| compound | symmetry | case | method | remark | result |
|---|---|---|---|---|---|
| Ti$_{5}$NbMn$_{4}$ | P4/mmm | - | r2SCAN + spin-orbit coupling | - | MAE per unit volume -0.084 MJ/m³; MAE -0.019 meV per magnetic atom |
| ordered CuBSe$_{0.5}$S$_{1.5}$ | C2 | - | GW (G0W0 from r2SCAN) | - | calculated band gap 2.7 eV |
| VPd$_{3}$ | Pmmn | - | r2SCAN + spin-orbit coupling | - | orbital moment of V with magnetisation in the [1 0 −0.20] direction 0.020 μ_B; orbital moment of V with magnetisation in the [0.23 0 1] direction 0.017 μ_B |
| YOsB$_{2}$ | Pnma | - | DFT-r2SCAN | - | V$_{zz}$ at the B nucleus 0.33 ×10²¹ V/m² |
| CrMn$_{2}$GeN | P$\bar{4}$m2 | - | r2SCAN + spin-orbit coupling | - | m$_{orb}$(Cr) for M ∥ c -0.005 μ_B; m$_{orb}$(Mn) for M ∥ c 0.004 μ_B; local orbital moment on Mn for spin quantisation along the a axis 0.012 μ_B |
| GdMg | P4/mmm | - | DFT-r2SCAN | - | real part of the relative permittivity at 633 nm 0.91 |
| SrAuScTe3 | Cmcm | - | r2SCAN+rVV10 | - | abs(C$_{Q}$) for Au 87.8 MHz; highest-frequency Au NQR line 46.0 MHz |
| cubic diamond (C) | - | P$_{C}$–P$_{C}$ center | DFT-r2SCAN | P_C–P_C(0) is lower with its parts further apart; P_C–P_C(-1) is lower with its parts further apart | (0/1-) charge transition level above the VBM 4.36 eV |
| BaAuAlSn$_{2}$ | I4mm | - | DFT-r2SCAN | - | V$_{zz}$ at the Au nucleus -10.2 ×10²¹ V/m²; η$_{Q}$(Au) 0.00 |
| In0.5625Ga0.4375P0.375Sb0.625/Al0.3125Ga0.6875P0.0625Sb0.9375 on GaSb(110) | - | - | HSE06 + spin-orbit coupling | - | conduction band offset ΔE$_{c}$ (positive if lower in In$_{0.5625}$Ga$_{0.4375}$P$_{0.375}$Sb$_{0.625}$) 0.510 eV; calculated energy gap of In$_{0.5625}$Ga$_{0.4375}$P$_{0.375}$Sb$_{0.625}$ 0.533 eV |
| Ba$_{5}$Pd$_{2}$Sn | I4/mcm | Mössbauer hyperfine parameters of 119Sn | DFT-r2SCAN | - | Sn isomer shift relative to CaSnO$_{3}$ or SnO$_{2}$ 1.93 mm/s; ΔE$_{Q}$(Sn) 0.06 mm/s; V$_{zz}$ at the Sn nucleus -0.74 ×10²¹ V/m²; η$_{Q}$(Sn) 0.00 |
| Sr$_{2}$SnO$_{4}$ | P4$_{2}$/ncm | p-type carriers | r2SCAN + spin-orbit coupling | The holes are so heavy that they may hop rather than move in bands, which the calculation assumes | Seebeck coefficient at 300 K and a carrier concentration of 1e+18 cm⁻³ 729 uV/K; Seebeck coefficient at 300 K and a carrier concentration of 1e+19 cm⁻³ 531 uV/K; Seebeck coefficient at 300 K and a carrier concentration of 1e+20 cm⁻³ 338 uV/K; Seebeck coefficient at 300 K and a carrier concentration of 1e+21 cm⁻³ 166 uV/K |
| inverse spinel MgGa$_{2}$O$_{4}$ | Imma | point defect Fe$_{Mg}$, in the growth that favours it most | r2SCAN with HSE06 band edges | - | charge-state 0 formation energy (E$_{F}$ at the VB maximum) 0.44 eV |
| MnAl | I4$_{1}$/amd | - | r2SCAN + spin-orbit coupling | - | m$_{orb}$(Mn) for M ∥ c 0.011 μ_B; local orbital moment on Mn for spin quantisation along the a axis 0.015 μ_B |
| Y$_{4}$Rh$_{3}$Au | P4/mmm | - | DFT-r2SCAN | - | rigidity modulus 26.1 GPa; Young's modulus E 72.6 GPa; A^U 0.89 |
| ordered AgIn$_{0.5}$Al$_{0.5}$Se$_{2}$ | I$\bar{4}$ | - | GW (G0W0 from r2SCAN) | - | calculated band gap 1.9 eV |
| ZnH$_{2}$Se$_{2}$O$_{8}$ | P2$_{1}$/c | at 300 K | DFT-r2SCAN | - | median lifetime of heat-carrying phonons 4.4 ps |
| TaMn2Al5 | I4/mmm | - | r2SCAN + spin-orbit coupling | - | m$_{orb}$(Mn) for M ∥ c 0.030 μ_B; local orbital moment on Ta for spin quantisation along the a axis -0.015 μ_B; local orbital moment on Mn for spin quantisation along the a axis 0.028 μ_B |
| monolayer Bi2Te3 on Ti(10-10) | - | - | r2SCAN+rVV10 with HSE06 band edges | the sheet didn't stay whole; this method failed a lab check: a barrier's change between two contacts, against spectra | φ$_{Bn}$ -0.718 eV; φ$_{Bp}$ 1.156 eV |
| Fe$_{3}$Al$_{2}$Si | P$\bar{3}$m1 | - | DFT-r2SCAN | - | real part of the relative permittivity at 633 nm 0.03 |
| monolayer GeS on 1T-TaSe2 | - | - | r2SCAN+rVV10 | - | change in E$_{vac}$ after adding the 2D layer -0.076 eV |
| Rb$_{2}$Hg$_{2}$IrO$_{6}$ | P$\bar{1}$ | - | DFT-r2SCAN | - | abs(C$_{Q}$) for Hg 536 MHz; highest-frequency Hg NQR line 271 MHz; V$_{zz}$ at the Ir nucleus -42.5 ×10²¹ V/m²; η$_{Q}$(Ir) 0.10; abs(C$_{Q}$) for Ir 840 MHz; highest-frequency Ir NQR line 420 MHz |
| Sc2MoCr | P4mm | - | DFT-r2SCAN | - | Néel temperature T$_{N}$ 309 K; mean-field estimate of the ordering temperature 470 K |
| ekanite (Ca$_{2}$ThSi$_{8}$O$_{20}$) | - | at 300 K | DFT-r2SCAN | - | percent of heat-carrying phonon scattering due to four-phonon processes 14; 100 × κ$_{C}$/(κ$_{P}$ + κ$_{C}$) 44 |
| ordered Hg$_{0.25}$Cd$_{0.75}$S | Pmn2$_{1}$ | - | HSE06 + spin-orbit coupling | - | 900 K intrinsic carrier concentration 6.4e+14 cm^-3 |
| CeBr$_{3}$ | P6$_{3}$/m | - | r2SCAN+U | - | square root of the per-axis mean-square displacement (MSD) of Ce at 0 K 0.039 Å; square root of the per-axis mean-square displacement (MSD) of Br at 0 K 0.048 Å |
| ordered AgSn$_{0.5}$Ge$_{0.5}$S$_{2}$ | Pmn2$_{1}$ | point defect Sb$_{Sn}$ | DFT-HSE06 | - | (1+/0) charge transition level above the VBM 1.34 eV; (1+/0) charge transition level below the CBM 0.85 eV; (0/1-) charge transition level above the VBM 1.58 eV; (0/1-) charge transition level below the CBM 0.61 eV |
| monolayer SnS on 1T-TaSe2 | - | - | r2SCAN+rVV10 | - | change in E$_{vac}$ after adding the 2D layer -0.392 eV |
| amorphous Bi–Ti–La–O (20 at.% Bi, 11 at.% Ti, 6.8 at.% La and 62.2 at.% O) | - | - | r2SCAN+U with HSE06's shift | a learned potential made the glass | calculated optical band gap E$_{g}$ from the Tauc plot 3.507 eV; index of refraction at 633 nm 2.337 |
| Cu$_{2}$CdSnSe$_{3}$S | Cm | - | GW (G0W0 from HSE06) | - | calculated band gap 1.0 eV |
| LuMnPO | Pmc2$_{1}$ | - | r2SCAN + spin-orbit coupling | - | local orbital moment on Mn for spin quantisation along the a axis 0.004 μ_B; orbital moment μ$_{L}$ of Mn for b-axis magnetisation 0.003 μ_B |
| PdPt$_{2}$Bi | Imma | - | DFT-r2SCAN | - | V$_{zz}$ at the Pt nucleus -18.5 ×10²¹ V/m²; η$_{Q}$(Pt) 0.69 |